Relaxed structures from a DFT study of interstitial O near the interface of SiO2 on the polar faces of GaN

They can include metastable forms and reference structures, such as a clean host or a free molecule. Learned potentials proposed many of the starting structures, and made any amorphous part.

A periodic cell (Ga79H6N75O74Si33, charge -2), relaxed in r2SCAN:
267
Lattice="11.4786 0 0 -0.4415 11.4701 0 0.483 -0.349 25.1699" pbc="T T T"
N 2.305 8.881 0.425
N 8.463 7.245 0.487
N 4.602 11.149 0.606
N 9.386 4.214 0.692
N 6.254 4.91 0.728
N 3.227 5.764 0.713
N 0.12 6.508 0.713
N 5.416 8.042 0.683
N 1.902 0.497 0.848
N 1.02 3.498 0.847
N 10.721 9.598 0.821
N 7.729 10.382 0.83
N 10.323 1.218 0.898
N 7.208 1.954 0.888
N 4.127 2.752 0.958
Ga 10.26 7.769 1.248
Ga 4.078 9.38 1.214
Ga 8.021 5.469 1.252
Ga 1.884 7.095 1.258
Ga 7.206 8.579 1.322
Ga 1.041 10.122 1.319
Ga 6.77 0.141 1.386
Ga 3.731 0.914 1.358
Ga 8.988 2.461 1.434
Ga 2.777 4.023 1.434
Ga 11.13 4.768 1.36
Ga 5.007 6.231 1.365
Ga 0.571 1.732 1.501
Ga 5.896 3.217 1.52
Ga 9.461 10.918 1.489
N 8.079 5.521 3.244
N 1.917 7.075 3.238
N 10.267 7.804 3.235
N 4.11 9.343 3.215
N 6.775 0.145 3.343
N 3.701 0.914 3.331
N 11.165 4.747 3.315
N 5.009 6.28 3.305
N 7.209 8.562 3.273
N 1.042 10.096 3.278
N 0.604 1.7 3.417
N 8.973 2.46 3.382
N 5.895 3.212 3.43
N 2.791 4 3.364
N 9.436 10.87 3.41
Ga 3.236 5.798 3.943
Ga 0.139 6.551 3.899
Ga 8.527 7.284 3.938
Ga 5.434 8.075 3.926
Ga 2.369 8.841 3.936
Ga 1.935 0.401 3.976
Ga 10.309 1.192 4.032
Ga 7.218 1.922 4.021
Ga 4.113 2.7 4.008
Ga 1.022 3.496 3.998
Ga 9.393 4.261 3.967
Ga 6.339 5.019 3.981
Ga 10.761 9.567 3.953
Ga 7.658 10.339 3.982
Ga 4.568 11.102 3.968
N 1.934 0.398 5.922
N 4.125 2.701 5.949
N 1.035 3.479 5.922
N 9.4 4.252 5.911
N 6.34 5.012 5.922
N 3.262 5.786 5.88
N 0.159 6.548 5.86
N 8.538 7.29 5.895
N 5.457 8.069 5.893
N 2.384 8.848 5.893
N 10.778 9.577 5.899
N 7.669 10.339 5.93
N 4.584 11.104 5.925
N 10.322 1.177 5.967
N 7.218 1.926 5.952
Ga 2.8 4.01 6.542
Ga 11.181 4.757 6.519
Ga 1.937 7.057 6.511
Ga 10.303 7.809 6.548
Ga 6.791 0.142 6.596
Ga 3.693 0.902 6.58
Ga 0.628 1.685 6.583
Ga 8.984 2.456 6.574
Ga 5.906 3.225 6.579
Ga 8.089 5.521 6.603
Ga 5.022 6.285 6.572
Ga 7.223 8.56 6.584
Ga 4.146 9.331 6.592
Ga 1.046 10.097 6.593
Ga 9.448 10.839 6.573
N 11.184 4.747 8.44
N 1.968 7.058 8.433
N 6.812 0.144 8.542
N 3.707 0.898 8.525
N 0.662 1.682 8.521
N 8.988 2.441 8.498
N 5.915 3.222 8.52
N 2.8 4.023 8.461
N 5.043 6.273 8.521
N 10.302 7.81 8.49
N 7.24 8.557 8.536
N 9.473 10.822 8.507
N 8.079 5.51 8.556
N 4.171 9.331 8.559
N 1.052 10.101 8.556
Ga 0.196 6.537 9.027
Ga 10.343 1.162 9.108
Ga 4.11 2.732 9.076
Ga 1.042 3.504 9.134
Ga 9.435 4.225 9.138
Ga 7.232 1.938 9.195
Ga 3.267 5.785 9.169
Ga 8.559 7.284 9.217
Ga 5.5 8.025 9.213
Ga 2.373 8.81 9.163
Ga 10.777 9.556 9.245
Ga 7.718 10.342 9.204
Ga 4.613 11.138 9.194
Ga 1.96 0.405 9.257
Ga 6.314 4.986 9.262
N 0.26 6.543 10.892
N 10.366 1.152 10.982
N 4.063 2.756 10.953
N 7.212 1.932 11.145
N 1.019 3.544 11.06
N 9.433 4.212 11.052
N 3.292 5.796 11.076
N 2.41 8.816 11.106
N 7.768 10.339 11.119
N 8.556 7.255 11.186
N 5.512 8.029 11.203
N 10.812 9.487 11.237
N 4.633 11.142 11.201
N 2.005 0.41 11.267
N 6.27 4.95 11.269
Ga 4.172 9.328 11.503
Ga 11.176 4.843 11.633
Ga 0.608 1.747 11.708
Ga 9.037 2.417 11.706
Ga 5.791 3.099 11.749
Ga 10.391 7.608 11.707
Ga 3.801 1.045 11.775
Ga 2.784 4.032 11.759
Ga 8.087 5.429 11.787
Ga 1.944 7.006 11.791
Ga 9.531 10.883 11.815
Ga 6.91 0.137 11.864
Ga 7.292 8.598 11.882
Ga 1.095 10.055 11.925
Ga 4.957 6.267 11.982
O 10.672 5.988 13.114
O 4.905 1.972 13.212
H 2.805 3.979 13.28
H 1.757 6.865 13.294
O 0.372 1.988 13.465
O 9.184 2.157 13.466
O 9.981 11.257 13.527
O 7.127 -0.081 13.614
O 8.231 5.22 13.563
O 7.205 8.785 13.663
O 1.332 9.609 13.654
O 4.75 6.365 13.8
Si 10.462 1.328 14.045
Si 9.617 5.549 14.309
Si 7.051 10.132 14.588
Si 4.91 2.36 14.823
O 6.031 3.544 14.916
O 3.127 8.074 14.956
Si 2.226 9.431 14.973
O 3.262 10.696 14.998
Si 3.885 6.652 15.144
O 10.12 4.301 15.178
O 3.449 2.884 15.282
O 2.769 5.458 15.331
O 9.535 6.846 15.277
O 5.713 9.994 15.541
O 8.325 10.377 15.506
O 10.538 1.68 15.637
O 5.332 1.107 15.734
O 0.939 3.542 15.928
Si 2.477 3.993 15.966
O 7.347 5.708 16.036
Si 4.544 11.003 15.958
Si 10.85 3.2 16.114
Si 6.751 4.205 16.219
O 1.381 9.437 16.329
Si 8.447 6.863 16.477
O 4.727 6.71 16.571
O 7.843 3.171 16.795
O 7.929 8.328 16.789
O 10.354 9.878 16.759
Si 8.698 9.805 17.074
O 5.586 4.369 17.342
O 2.794 4.057 17.531
Si 0.268 9.565 17.484
O 4.145 10.781 17.51
O 10.277 3.297 17.648
O 7.675 10.96 17.737
Si 5.235 5.865 17.884
O 9.099 6.299 17.861
Si 8.732 3.106 18.159
O 0.342 8.152 18.322
O 0.766 10.765 18.505
O 6.566 6.37 18.701
O 9.191 9.328 18.761
Si 2.721 4.836 18.921
Si 4.711 -0.139 19.02
O 8.472 1.75 18.974
O 4.058 5.76 18.998
Si 7.788 0.279 19.083
O 1.419 5.787 19.067
Si 8.093 5.891 19.062
O 3.771 1.18 19.189
O 8.236 4.28 19.178
O 6.197 0.39 19.319
Si 0.908 7.256 19.53
Si 1.009 -0.191 20.034
O 2.704 3.641 20.002
O 3.833 10.104 20.015
O 2.199 7.985 20.191
Si 9.268 10.066 20.164
Si 2.968 2.074 20.277
O 1.517 1.327 20.353
O 7.947 10.983 20.392
O 10.495 11.125 20.407
O 8.562 6.547 20.458
O 11.212 7.013 20.647
Si 2.707 9.347 20.898
O 1.439 10.341 21.04
Si 9.741 7.332 21.231
O 9.444 8.909 21.299
O 3.897 2.15 21.611
O 5.312 0.036 22.338
O 3.168 8.914 22.415
Si 4.803 1.491 22.757
O 9.654 6.784 22.797
O 5.699 8.992 23.417
O 6.033 2.261 23.503
O 4.909 4.488 23.502
O 11.059 4.611 23.53
O 1.073 7.693 23.541
O 9.78 2.245 23.617
O 8.359 4.421 23.621
O 2.319 5.087 23.558
O 6.975 6.594 23.644
O 1.125 1.227 23.741
O 7.789 -0.208 23.809
O 4.28 6.932 23.795
Si 2.267 8.73 23.76
O 8.309 8.676 23.787
Ga 5.603 10.737 23.774
O 9.923 10.669 23.821
O 3.694 1.092 23.946
Ga 6.598 4.011 23.938
Ga 0.744 5.932 23.913
Si 8.531 7.093 23.909
O 1.658 10.242 23.871
Si 9.79 3.786 24.035
Ga 10.861 0.91 24.087
Si 3.774 5.41 24.086
Si 5.736 7.586 24.081
Si 8.45 10.2 24.224
Si 2.321 0.318 24.259
H 7.671 1.565 25.032
H 1.511 3.092 24.993
H 11.15 9.366 24.974
H 4.681 2.415 25.111

A periodic cell (Ga79H6N75O74Si33, charge +1, net moment 1 μB), relaxed in HSE06:
267
Lattice="11.4786 0 0 -0.4415 11.4701 0 0.483 -0.349 25.1699" pbc="T T T"
N 2.309 8.863 0.449
N 8.463 7.218 0.521
N 4.599 11.131 0.618
N 9.388 4.198 0.715
N 3.229 5.747 0.729
N 0.124 6.493 0.733
N 5.415 8.027 0.7
N 6.253 4.894 0.756
N 10.715 9.578 0.838
N 1.895 0.475 0.862
N 10.319 1.204 0.921
N 7.204 1.941 0.912
N 1.016 3.482 0.866
N 7.725 10.369 0.864
N 4.116 2.736 0.979
Ga 4.078 9.365 1.219
Ga 8.019 5.446 1.266
Ga 1.887 7.078 1.267
Ga 10.259 7.75 1.256
Ga 7.203 8.562 1.327
Ga 1.035 10.103 1.319
Ga 6.762 0.129 1.391
Ga 3.724 0.897 1.356
Ga 8.984 2.448 1.444
Ga 2.77 4.01 1.443
Ga 11.129 4.753 1.37
Ga 5.004 6.217 1.372
Ga 0.569 1.717 1.506
Ga 5.885 3.2 1.53
Ga 9.461 10.905 1.498
N 4.097 9.333 3.225
N 3.684 0.903 3.342
N 11.154 4.735 3.335
N 8.068 5.506 3.263
N 4.995 6.269 3.317
N 1.905 7.06 3.256
N 10.258 7.789 3.251
N 7.197 8.549 3.283
N 1.028 10.084 3.287
N 6.758 0.136 3.357
N 0.59 1.692 3.432
N 8.961 2.452 3.401
N 5.877 3.203 3.447
N 2.773 3.99 3.382
N 9.425 10.86 3.426
Ga 3.224 5.786 3.94
Ga 0.127 6.536 3.897
Ga 8.512 7.272 3.929
Ga 5.42 8.064 3.912
Ga 2.356 8.83 3.924
Ga 10.749 9.554 3.942
Ga 1.918 0.389 3.962
Ga 10.295 1.183 4.024
Ga 7.201 1.914 4.011
Ga 4.093 2.69 3.998
Ga 1.006 3.486 4.001
Ga 9.383 4.253 3.967
Ga 6.325 5.01 3.974
Ga 7.643 10.328 3.965
Ga 4.55 11.093 3.956
N 1.904 0.39 5.926
N 1.008 3.47 5.948
N 9.386 4.252 5.931
N 6.318 5.01 5.928
N 3.24 5.775 5.893
N 0.135 6.532 5.881
N 8.512 7.282 5.896
N 5.433 8.062 5.889
N 2.36 8.839 5.893
N 10.756 9.569 5.902
N 7.644 10.333 5.926
N 4.553 11.101 5.928
N 10.298 1.172 5.98
N 7.193 1.928 5.955
N 4.093 2.7 5.957
Ga 3.659 0.901 6.55
Ga 8.958 2.458 6.547
Ga 5.875 3.225 6.547
Ga 2.773 4.005 6.531
Ga 11.159 4.748 6.527
Ga 5 6.283 6.548
Ga 1.915 7.049 6.486
Ga 10.274 7.802 6.517
Ga 7.196 8.554 6.548
Ga 9.421 10.829 6.537
Ga 6.764 0.14 6.554
Ga 0.603 1.672 6.559
Ga 8.065 5.518 6.584
Ga 4.122 9.321 6.559
Ga 1.025 10.088 6.563
N 1.94 7.051 8.42
N 6.772 0.15 8.516
N 3.646 0.909 8.513
N 0.622 1.664 8.547
N 8.953 2.453 8.489
N 5.866 3.232 8.505
N 2.75 4.018 8.489
N 11.167 4.73 8.501
N 5.012 6.279 8.518
N 10.262 7.809 8.473
N 7.204 8.557 8.516
N 4.139 9.323 8.544
N 9.437 10.818 8.495
N 8.051 5.51 8.559
N 1.026 10.094 8.55
Ga 10.288 1.164 9.046
Ga 4.075 2.728 9.044
Ga 0.167 6.558 8.986
Ga 7.187 1.95 9.123
Ga 1.014 3.457 9.085
Ga 9.388 4.225 9.129
Ga 3.239 5.792 9.13
Ga 2.349 8.798 9.12
Ga 7.666 10.34 9.13
Ga 4.556 11.143 9.108
Ga 1.922 0.387 9.236
Ga 6.279 4.991 9.224
Ga 8.517 7.292 9.179
Ga 5.473 8.033 9.18
Ga 10.751 9.552 9.177
N 10.247 1.129 10.93
N 4.002 2.763 10.938
N 0.211 6.663 10.853
N 7.163 1.96 11.078
N 9.381 4.221 11.078
N 3.273 5.82 11.055
N 2.412 8.777 11.073
N 7.686 10.346 11.082
N 4.538 11.171 11.091
N 0.866 3.715 11.232
N 8.502 7.285 11.163
N 5.49 8.065 11.21
N 10.785 9.529 11.223
N 1.972 0.331 11.305
N 6.219 4.961 11.25
Ga 4.149 9.363 11.451
Ga 11.011 5.076 11.609
Ga 6.795 0.169 11.693
Ga 8.972 2.414 11.678
Ga 5.769 3.111 11.718
Ga 10.314 7.697 11.668
Ga 9.432 10.837 11.651
Ga 3.763 1.052 11.759
Ga 2.978 4.118 11.819
Ga 8.015 5.465 11.765
Ga 1.911 7.008 11.771
Ga 0.37 1.108 11.946
Ga 7.25 8.616 11.88
Ga 1.131 9.943 11.901
Ga 4.957 6.318 11.96
O 0.62 2.923 12.277
O 10.593 6.168 13.083
O 4.869 2.054 13.191
O 10.835 0.134 13.26
H 2.738 4 13.307
H 1.711 6.85 13.278
O 8.916 1.932 13.419
O 6.169 11.28 13.421
O 8.185 5.322 13.548
O 7.414 8.957 13.664
O 1.422 9.698 13.659
O 4.764 6.383 13.775
Si 9.743 0.885 14.305
Si 9.586 5.612 14.264
Si 7.012 10.342 14.414
Si 4.93 2.41 14.81
O 8.391 11.135 14.842
O 6.033 3.614 14.884
O 10.146 4.264 14.928
O 3.127 8.053 14.934
Si 2.329 9.457 14.959
O 3.466 10.626 14.968
Si 3.907 6.653 15.127
O 3.471 2.898 15.297
O 2.802 5.456 15.3
O 9.591 6.829 15.318
O 10.572 1.678 15.433
O 5.381 1.165 15.715
O 0.959 3.49 15.687
O 6.008 10.188 15.683
Si 10.869 3.206 15.915
Si 2.469 4.005 15.934
O 7.351 5.806 16.037
Si 4.668 11.054 15.978
Si 6.751 4.285 16.181
O 1.462 9.539 16.299
O 4.765 6.743 16.535
Si 8.477 6.921 16.474
O 7.875 3.262 16.705
O 8.128 8.492 16.687
O 10.441 9.842 16.862
O 5.596 4.411 17.31
O 10.314 3.335 17.445
O 2.616 4.097 17.511
Si 0.433 9.568 17.519
Si 8.967 9.624 17.508
O 4.193 10.799 17.494
O 8.051 10.94 17.695
Si 5.243 5.902 17.865
O 9.083 6.442 17.888
Si 8.795 3.174 18.047
O 0.485 8.146 18.308
O 0.85 10.777 18.529
O 6.575 6.392 18.694
O 8.556 1.789 18.819
Si 2.717 4.842 18.924
O 4.034 5.792 18.921
Si 4.844 -0.193 19.03
Si 7.973 0.295 19.004
O 9.338 9.181 19.023
O 8.333 4.329 19.093
Si 8.107 5.936 19.081
O 6.384 0.262 19.154
O 1.427 5.779 19.192
O 3.959 1.141 19.285
Si 0.961 7.276 19.593
O 2.86 3.629 19.956
O 3.994 10.029 20.003
Si 1.157 -0.166 20.064
O 2.246 8.013 20.232
O 1.621 1.367 20.297
Si 3.095 2.075 20.297
O 8.116 11.064 20.347
Si 9.396 10.088 20.37
O 8.575 6.588 20.471
O 10.66 11.082 20.495
O 11.205 7.116 20.65
Si 2.841 9.345 20.931
O 1.642 10.42 21.04
Si 9.745 7.346 21.299
O 9.445 8.929 21.478
O 3.938 2.181 21.669
O 5.351 0.052 22.347
O 3.231 8.912 22.453
Si 4.825 1.487 22.807
O 9.646 6.754 22.828
O 5.721 8.97 23.427
O 4.937 4.504 23.508
O 1.128 7.653 23.537
O 9.79 2.24 23.636
O 6.033 2.258 23.572
O 11.065 4.604 23.558
O 2.339 5.048 23.578
O 8.371 4.423 23.657
O 6.973 6.572 23.668
O 7.794 -0.24 23.832
O 1.127 1.185 23.755
O 4.273 6.929 23.825
Si 2.303 8.7 23.783
Ga 5.609 10.712 23.783
Ga 0.775 5.902 23.936
O 8.313 8.641 23.854
O 1.675 10.205 23.886
O 9.914 10.655 23.853
O 3.704 1.046 23.964
Ga 6.61 4.013 23.966
Si 8.526 7.056 23.95
Ga 10.86 0.897 24.11
Si 9.8 3.778 24.058
Si 3.786 5.396 24.099
Si 5.738 7.569 24.099
Si 2.324 0.283 24.271
Si 8.448 10.173 24.264
H 1.509 3.078 25.014
H 11.141 9.351 24.993
H 7.662 1.557 25.058
H 4.679 2.404 25.134

A periodic cell (Ga79H6N75O74Si33), relaxed in HSE06:
267
Lattice="11.4786 0 0 -0.4415 11.4701 0 0.483 -0.349 25.1699" pbc="T T T"
N 2.305 8.866 0.446
N 8.459 7.222 0.516
N 4.595 11.133 0.617
N 9.384 4.2 0.709
N 3.225 5.748 0.724
N 0.12 6.495 0.729
N 5.412 8.029 0.698
N 6.249 4.895 0.752
N 10.711 9.581 0.834
N 1.891 0.477 0.858
N 10.314 1.206 0.916
N 7.199 1.942 0.909
N 1.012 3.484 0.86
N 7.721 10.371 0.858
N 4.112 2.736 0.974
Ga 4.074 9.367 1.224
Ga 8.015 5.448 1.268
Ga 1.883 7.079 1.271
Ga 10.256 7.753 1.26
Ga 7.199 8.564 1.331
Ga 1.03 10.105 1.324
Ga 6.758 0.131 1.396
Ga 3.719 0.899 1.363
Ga 8.979 2.449 1.446
Ga 2.765 4.01 1.443
Ga 11.124 4.754 1.371
Ga 5 6.218 1.375
Ga 0.565 1.719 1.507
Ga 5.881 3.201 1.532
Ga 9.456 10.906 1.501
N 10.253 7.791 3.247
N 4.093 9.335 3.223
N 3.679 0.905 3.341
N 11.149 4.737 3.328
N 8.064 5.508 3.258
N 4.99 6.27 3.315
N 1.901 7.062 3.253
N 7.192 8.551 3.281
N 1.024 10.086 3.285
N 6.753 0.137 3.354
N 0.585 1.693 3.426
N 8.956 2.453 3.396
N 5.871 3.204 3.444
N 2.769 3.991 3.375
N 9.42 10.861 3.423
Ga 3.219 5.785 3.947
Ga 0.122 6.537 3.903
Ga 8.509 7.273 3.934
Ga 5.415 8.065 3.919
Ga 2.35 8.832 3.931
Ga 10.744 9.556 3.948
Ga 1.912 0.392 3.971
Ga 10.292 1.185 4.031
Ga 7.196 1.916 4.016
Ga 4.087 2.694 4.008
Ga 1.002 3.488 4.005
Ga 9.379 4.254 3.971
Ga 6.32 5.011 3.979
Ga 7.638 10.33 3.972
Ga 4.545 11.095 3.965
N 1.896 0.394 5.925
N 1.003 3.472 5.937
N 9.38 4.252 5.923
N 6.314 5.011 5.924
N 3.235 5.775 5.892
N 0.131 6.533 5.874
N 8.508 7.283 5.895
N 5.429 8.064 5.888
N 2.355 8.843 5.891
N 10.751 9.569 5.9
N 7.639 10.334 5.926
N 4.547 11.104 5.928
N 10.294 1.173 5.977
N 7.186 1.928 5.951
N 4.085 2.703 5.957
Ga 11.156 4.745 6.536
Ga 1.91 7.051 6.493
Ga 10.272 7.801 6.526
Ga 9.418 10.83 6.546
Ga 6.759 0.141 6.565
Ga 3.651 0.904 6.561
Ga 0.598 1.682 6.578
Ga 8.951 2.459 6.552
Ga 5.868 3.227 6.556
Ga 2.759 4.006 6.554
Ga 8.062 5.516 6.592
Ga 4.996 6.283 6.557
Ga 7.192 8.554 6.559
Ga 4.118 9.322 6.568
Ga 1.019 10.092 6.574
N 1.935 7.057 8.418
N 6.767 0.15 8.519
N 3.636 0.909 8.513
N 0.613 1.673 8.544
N 8.945 2.453 8.483
N 5.86 3.233 8.502
N 2.732 4.022 8.495
N 11.159 4.728 8.482
N 5.013 6.281 8.513
N 10.262 7.805 8.474
N 7.203 8.557 8.52
N 4.136 9.325 8.543
N 9.433 10.813 8.494
N 8.048 5.509 8.557
N 1.02 10.099 8.551
Ga 10.284 1.164 9.048
Ga 0.166 6.543 8.994
Ga 7.181 1.954 9.136
Ga 4.062 2.735 9.056
Ga 9.393 4.225 9.134
Ga 3.237 5.795 9.143
Ga 2.343 8.802 9.127
Ga 7.665 10.341 9.144
Ga 4.548 11.147 9.118
Ga 0.993 3.46 9.178
Ga 6.276 4.991 9.234
Ga 8.517 7.288 9.188
Ga 5.469 8.032 9.193
Ga 10.749 9.546 9.19
Ga 1.905 0.398 9.252
N 10.237 1.121 10.921
N 4.013 2.766 10.936
N 0.22 6.629 10.856
N 7.161 1.964 11.084
N 9.397 4.212 11.074
N 3.295 5.849 11.05
N 2.403 8.8 11.074
N 7.691 10.348 11.091
N 4.533 11.174 11.095
N 1.031 3.752 11.186
N 6.232 4.963 11.25
N 8.508 7.277 11.167
N 5.495 8.07 11.213
N 10.783 9.505 11.226
N 1.943 0.358 11.306
Ga 4.147 9.364 11.452
Ga 11.093 4.969 11.603
Ga 6.793 0.174 11.697
Ga 3.744 1.067 11.747
Ga 8.98 2.413 11.677
Ga 5.747 3.117 11.713
Ga 10.332 7.649 11.666
Ga 9.454 10.84 11.65
Ga 2.856 4.11 11.775
Ga 8.035 5.448 11.76
Ga 1.919 7.01 11.757
Ga 7.257 8.612 11.88
Ga 1.115 9.973 11.9
Ga 0.356 1.221 11.961
Ga 4.947 6.303 11.957
O 0.566 2.971 12.362
O 10.62 6.108 13.069
O 4.877 2.031 13.195
O 10.833 0.141 13.251
H 2.953 4.061 13.292
H 1.718 6.888 13.269
O 8.902 1.923 13.423
O 6.167 11.264 13.424
O 8.193 5.308 13.549
O 7.422 8.947 13.67
O 1.427 9.707 13.659
O 4.786 6.414 13.783
Si 9.604 5.59 14.247
Si 9.744 0.879 14.295
Si 7.019 10.333 14.412
Si 4.93 2.4 14.801
O 8.393 11.13 14.849
O 6.031 3.608 14.886
O 10.132 4.256 14.963
O 3.122 8.052 14.953
Si 2.331 9.459 14.954
O 3.473 10.623 14.972
Si 3.915 6.655 15.122
O 3.477 2.883 15.314
O 2.815 5.455 15.306
O 9.598 6.82 15.296
O 10.57 1.665 15.436
O 5.39 1.163 15.721
O 0.961 3.486 15.705
O 6.017 10.181 15.688
Si 10.873 3.19 15.917
Si 2.475 4 15.923
O 7.354 5.8 16.037
Si 4.678 11.051 15.973
Si 6.753 4.279 16.175
O 1.465 9.546 16.299
O 4.77 6.746 16.539
Si 8.49 6.911 16.453
O 7.875 3.255 16.709
O 8.139 8.483 16.68
O 10.443 9.846 16.867
O 5.606 4.41 17.313
O 10.32 3.31 17.455
O 2.627 4.098 17.506
Si 0.439 9.572 17.515
Si 8.968 9.618 17.501
O 4.202 10.793 17.494
O 8.049 10.932 17.698
Si 5.251 5.901 17.86
O 9.092 6.436 17.874
Si 8.799 3.166 18.045
O 0.489 8.151 18.311
O 0.857 10.78 18.528
O 6.584 6.391 18.693
O 8.549 1.785 18.826
Si 2.726 4.842 18.914
O 4.046 5.79 18.924
Si 4.845 -0.196 19.025
Si 7.972 0.29 19.005
O 9.336 9.174 19.02
O 8.343 4.326 19.091
Si 8.117 5.933 19.067
O 6.384 0.256 19.164
O 1.437 5.78 19.189
O 3.958 1.138 19.281
Si 0.967 7.275 19.59
O 2.863 3.629 19.951
O 3.993 10.03 20.005
Si 1.159 -0.165 20.061
O 2.248 8.013 20.237
O 1.622 1.368 20.295
Si 3.096 2.076 20.29
O 8.117 11.058 20.349
Si 9.399 10.084 20.364
O 8.585 6.586 20.459
O 10.661 11.081 20.488
O 11.212 7.11 20.65
Si 2.841 9.347 20.933
O 1.641 10.422 21.04
Si 9.75 7.342 21.294
O 9.455 8.926 21.473
O 3.939 2.179 21.662
O 5.347 0.049 22.35
O 3.23 8.915 22.456
Si 4.822 1.486 22.804
O 9.642 6.753 22.823
O 5.721 8.971 23.425
O 4.933 4.506 23.503
O 1.126 7.655 23.533
O 9.793 2.243 23.625
O 6.03 2.259 23.566
O 8.366 4.419 23.648
O 11.061 4.609 23.552
O 2.337 5.054 23.571
O 1.123 1.186 23.749
O 6.972 6.577 23.666
O 7.79 -0.239 23.825
O 4.273 6.93 23.821
O 8.315 8.646 23.844
Si 2.299 8.703 23.786
Ga 5.604 10.713 23.79
O 9.908 10.66 23.845
Ga 0.772 5.904 23.938
Si 8.525 7.062 23.948
O 1.671 10.208 23.88
O 3.698 1.051 23.958
Ga 6.605 4.014 23.968
Ga 10.857 0.9 24.111
Si 9.797 3.78 24.055
Si 3.784 5.398 24.098
Si 5.736 7.571 24.1
Si 2.32 0.286 24.27
Si 8.445 10.177 24.261
H 1.504 3.078 25.008
H 11.138 9.354 24.99
H 7.656 1.557 25.055
H 4.674 2.402 25.13
